Sr7CaSb2As2 [Immm, #71] (closely spaced dopants) was studied in rev-vdW-DF2, where its density of states N(E) averaged over approximately EF ± 0.4 eV equals 0.503 states/eV per atom. The point defect Sb(Mo) in TaMoS3Te [P2/m, #10] (1 in every 4 substituted) was studied in r²SCAN+D3(BJ), where its density of states N(E) averaged over approximately EF ± 0.4 eV equals 0.418 states/eV per atom. Within HISS, the point defect Li(Au) (9-fold site) in BaAu3Si [I4mm, #107] (1 in every 15 substituted) is found to have a density of states N(E) averaged over approximately EF ± 0.4 eV of 0.299 states/eV per atom. Within DFT-HSE06, the point defect Sn(Si) in ScCu2Si [Cmcm, #63] (1 in every 8 substituted) is found to have a density of states N(E) averaged over approximately EF ± 0.4 eV of 0.338 states/eV per atom. Within vdW-DF2, the neutral point defect S(Se) in MoVS3Se [Pmm2, #25] (24 atoms/cell) is found to have a density of states N(E) averaged over approximately EF ± 0.4 eV of 0.557 states/eV per atom. Fe4RhPt [F-43m, #216] was studied in DFT-r2SCAN, where its density of states N(E) averaged over approximately EF ± 0.4 eV equals 0.575 states/eV per atom, its spin polarisation near the Fermi level equals -51.86 % and its highest spin magnetic moment among all atomic sites equals 2.926 μB. The neutral point defect Au(Nb) (next to 14 Nb) in Nb5Au2 [I4/mmm, #139] (35 atoms/cell) was studied in r²SCAN+SOC, where its density of states N(E) averaged over approximately EF ± 0.4 eV equals 0.804 states/eV per atom. In substituting for Ga (4-fold site) in Ca2Ag4ZnGa3 [C222] (1 in 9) was studied in HISS, where its density of states N(E) averaged over approximately EF ± 0.4 eV equals 0.374 states/eV per atom. Si substituting for Sn in L12 Pt3Sn [Pm-3m] (25% Si) was studied in DFT-PBEsol, where its density of states N(E) averaged over approximately EF ± 0.4 eV equals 0.302 states/eV per atom. Within DFT (LDA), a neutral Ag-on-Cu antisite in AuAgCu2 [Pmmm] (32-atom cell) is found to have a density of states N(E) averaged over approximately EF ± 0.4 eV of 0.266 states/eV per atom. Cu substituting for Co in Heusler TiCo2Al [Fm-3m] (1 in 16) was studied in DFT-PBEsol, where its density of states N(E) averaged over approximately EF ± 0.4 eV equals 0.591 states/eV per atom, its spin polarisation near the Fermi level equals 26.24 %, its net spin magnetic moment per cell equals 5.978 μB and its highest spin magnetic moment among all atomic sites equals 0.686 μB. Within HSEsol, TaV5C6 [C2/m, #12] is found to have a density of states N(E) averaged over approximately EF ± 0.4 eV of 0.402 states/eV per atom. The point defect Cl(Te) in Pd2AgTe4 [I4_1/amd, #141] (1 in every 16 substituted) was studied in r²SCAN+SOC, where its density of states N(E) averaged over approximately EF ± 0.4 eV equals 0.537 states/eV per atom. Within HSEsol, the neutral point defect Ge(Si) (site 3 of 5) in VW2GeSi5 [I4mm, #107] (36 atoms/cell) is found to have a density of states N(E) averaged over approximately EF ± 0.4 eV of 0.204 states/eV per atom. Within r²SCAN+SOC, Ti2RhSi2 [P4/mbm, #127] is found to have a density of states N(E) averaged over approximately EF ± 0.4 eV of 0.501 states/eV per atom. Within DFT-HSE06, the point defect Cd(Al) in TiMo5Al2 [P-4m2, #115] (1 in every 8 substituted) is found to have a density of states N(E) averaged over approximately EF ± 0.4 eV of 0.459 states/eV per atom.